VSnS4 [Cmmm], on the lattice of NbSnS4; SCAN; net moment: 0.17 μB per atom
GaAlNP [P-6m2]; SevenNet-0 (machine-learned potential); lowest optical phonon at the zone centre (negative if imaginary): -324.3 cm⁻¹
InS [Pnma]; WC (remark: doubtful: it includes the strain energy of another functional's geometry); energy relative to the Pnnm structure: 91.44 meV/atom
WC [P63mc]; DFT-PBE; density of states within about 0.2 eV of the Fermi level: 0.471 states/eV per atom
magnesium zinc oxide Mg₂ZnO₃ [P-3m1], +2% uniaxial strain along [0001]; rigid-ion Morse (force field); volume: 9.5 Å³ per atom
MoCoCuAl₆ intermetallic [I4mm]; PET-OMat-S (machine-learned potential); lowest optical phonon at the zone centre (negative if imaginary): 101.2 cm⁻¹
LiFeS₂O₈ [C2/m], at 2 GPa; SCAN; net moment: 0.42 μB per atom
B2 RuAl [Pm-3m], +3% biaxial strain in the (001) plane; DFT-PBE; density of states within about 0.2 eV of the Fermi level: 0.819 states/eV per atom; mean Fermi velocity: 5.347 10⁵ m/s; energy relative to the unstrained cell: 24.06 meV/atom; mean in-plane stress, positive in tension: 9.137 GPa